First-principles data

AlMo3 (Pm-3n, cubic), Si_{Al} defect by PBEsol on r2SCAN geometries (remark: not checked against measurements) -> solution energy of Si relative to bulk Si and bulk Al -0.53 eV
interstitial Ir atom in porous organosilicate glass (SiCOH) with two methyls per three Si atoms, q = +1 e, Fermi level in mid-gap, arithmetic mean over the global-minimum sites of the cells by DFT-r2SCAN (remark: not checked against measurements; the glass is a bond-switching model) -> incorporation energy with respect to bulk Ir 4.38 eV, solution energy referenced to the isolated Ir atom -2.73 eV
TiSi2 (Cmcm, orthorhombic), Sc_{Ti} defect by PBEsol on r2SCAN geometries (remark: not checked against measurements) -> solution energy of Sc relative to bulk Sc and bulk Ti 0.21 eV
added La atom in a-Si4O5N2, q = +2 e, Fermi level in mid-gap, arithmetic mean over the global-minimum sites of the cells by PBEsol on r2SCAN geometries (remark: not checked against measurements; a learned potential made the glass; charge or spin leaves the guest in some cells) -> incorporation energy with respect to bulk La -0.74 eV, solution energy referenced to the isolated La atom -5.49 eV
Mo3Si (Pm-3n, cubic), N trapped at a vacancy of Si, N coordinated to 4 Mo, one Mo atom shifted from its own site onto the Si sublattice, vacancy formation energy included, N referenced to N2 gas and removed Si to elemental Si by DFT-r2SCAN (remark: not checked against measurements) -> heat of solution without zero-point correction 3.95 eV, ZPE-corrected solution energy 3.97 eV
added Na atom in a-W64B20N16, starting positions at the largest voids, after relaxation, mean over sites by PBEsol on r2SCAN geometries (remark: not checked against measurements; a learned potential made the glass) -> incorporation energy with respect to bulk Na 2.67 eV
AlRh (Pm-3m, cubic), In_{Rh} defect by DFT-r2SCAN (remark: not checked against measurements; may not be converged with the cell's size) -> solution energy of In relative to bulk In and bulk Rh 4.53 eV
Ta2C (P-3m1, trigonal), Cl trapped at a vacancy of Ta, Cl coordination: 3 Ta + 3 C, incl. E_f of the Ta vacancy, μ_Cl from Cl2(g), μ_Ta from elemental Ta by r2SCAN+rVV10 on rescaled r2SCAN geometries (remark: not checked against measurements) -> heat of solution without zero-point correction 4.01 eV, dissolution energy with r2SCAN zero-point correction 4.05 eV
WC (P-6m2, hexagonal), Os_{W} defect by DFT-r2SCAN (remark: not checked against measurements) -> solution energy of Os relative to bulk Os and bulk W 1.01 eV
an extra Ti atom in amorphous LaAlO3, charge +4, Fermi level at mid-gap, mean over cells' lowest sites by HSE06 on r2SCAN geometries (remark: not checked against measurements; a learned potential made the glass) -> solution energy referenced to the isolated Ti atom -8.29 eV
TiSi (Pnma, orthorhombic), Mg_{Ti} defect by PBEsol on r2SCAN geometries (remark: not checked against measurements) -> solution energy of Mg relative to bulk Mg and bulk Ti 2.44 eV
HfB2 (P6/mmm, hexagonal), Al_{B} defect, chemical potentials bounded by the elemental phases or spontaneous vacancy formation, competing compounds not considered by RPBE on r2SCAN geometries (remark: not checked against measurements; may not be converged with the cell's size) -> defect formation energy of dissolved Al, Hf-rich chemical potentials, bulk Al reference 2.28 eV, defect formation energy of dissolved Al, B-rich chemical potentials, bulk Al reference 3.75 eV
Ta2N (P-31m, trigonal), Na_{Ta} defect, chemical potentials bounded by the elemental phases or spontaneous vacancy formation, competing compounds not considered by DFT-r2SCAN (remark: not checked against measurements) -> defect formation energy of dissolved Na, Ta-rich chemical potentials, bulk Na reference 2.32 eV, defect formation energy of dissolved Na, N-rich chemical potentials, bulk Na reference 0.77 eV
added Au atom in a-HfSiO4, q = +2 e, Fermi level in mid-gap, arithmetic mean over the global-minimum sites of the cells by r2SCAN+rVV10 on r2SCAN geometries (remark: not checked against measurements; a learned potential made the glass) -> incorporation energy with respect to bulk Au 3.58 eV, solution energy referenced to the isolated Au atom -0.24 eV
interstitial La atom in low-density a-SiO2, q = +2 e, Fermi level in mid-gap, arithmetic mean over the global-minimum sites of the cells by DD-PBE0 on r2SCAN geometries (remark: not checked against measurements; the glass is a bond-switching model) -> solution energy referenced to the isolated La atom -5.23 eV
TiTaN2 (I41/amd), Rh on Ti's site, an ordered alloy by DFT-r2SCAN (remark: not checked against measurements) -> solution energy of Rh relative to bulk Rh and bulk Ti 4.29 eV